First-principles data

PBEsol0 predicts that In3Ga2AlSb6 (P-4m2) has a calculated widest gap near the Fermi level of 0.974 eV and a calculated gap between filled and empty levels of 0.974 eV.